[HSE06 with spin-orbit coupling] MgHg2Se3 (space group Imm2): valley splitting Δv of the valence band edge at the HSE06 level = 0.000 meV, offset of the smallest direct gap above the band gap from the HSE06 hybrid functional with spin-orbit interaction = 0.00 eV
[HSE06 with spin-orbit coupling] zinc-blende InAs (space group F-43m): valley splitting Δv of the valence band edge at the HSE06 level = 0.000 meV, offset of the smallest direct gap above the band gap from the HSE06 hybrid functional with spin-orbit interaction = 0.00 eV